Task: estimate the r²SCAN result for CaAgAu in C2/m.
Answer: real dielectric function ε_1(633 nm) -5.7 and imaginary part of the relative permittivity at 633 nm 15

Task: estimate the r²SCAN result for La2Zn3Ga5 in P-4m2.
Answer: real dielectric function ε_1(633 nm) -4.6 and imaginary part of the relative permittivity at 633 nm 29

Q: What does r²SCAN give for Ti3SiC2 in P63/mmc?
A: The real dielectric function ε_1(633 nm) is 3.2 and the imaginary part of the relative permittivity at 633 nm is 21.

Q: What does r²SCAN give for Y4RhPd3 in Pmm2, No. 25?
A: The real dielectric function ε_1(633 nm) is -1.3 and the imaginary part of the relative permittivity at 633 nm is 17.

Q: What does r2SCAN+rVV10 give for Y6Sn2AsTe3 in C2/m, No. 12?
A: The real dielectric function ε_1(633 nm) is 5.6 and the imaginary part of the relative permittivity at 633 nm is 10.

Task: estimate the r²SCAN result for CaPtGa2 in Cmcm.
Answer: real dielectric function ε_1(633 nm) -2.0 and imaginary part of the relative permittivity at 633 nm 15

Q: What does r²SCAN give for SrInSi in P63/mmc, No. 194?
A: The real dielectric function ε_1(633 nm) is 11 and the imaginary part of the relative permittivity at 633 nm is 13.

Task: estimate the r²SCAN result for Hf4C3S in R-3m.
Answer: real dielectric function ε_1(633 nm) -0.81 and imaginary part of the relative permittivity at 633 nm 10

Task: estimate the r²SCAN result for Y2MnRu3 in P63/mmc.
Answer: real dielectric function ε_1(633 nm) -1.3 and imaginary part of the relative permittivity at 633 nm 25

Q: What does r²SCAN give for BaPd6Au6 in Immm?
A: The real dielectric function ε_1(633 nm) is -4.9 and the imaginary part of the relative permittivity at 633 nm is 14.

Task: estimate the r²SCAN result for Sr2Pd4AgIn3 in P-4m2.
Answer: real dielectric function ε_1(633 nm) -11 and imaginary part of the relative permittivity at 633 nm 8.0

Q: What does r²SCAN give for Pt9ZnSn2 in P4/mmm, No. 123?
A: The real dielectric function ε_1(633 nm) is 5.7 and the imaginary part of the relative permittivity at 633 nm is 43.